DFT results

According to r2SCAN+rVV10, V₅Ag₈Na₂Rb₃Cs₂O₂₀ in I222, no. 23 has a separation ΔE between the top valence band and the next lower band at the hole band edge of 0.27 eV.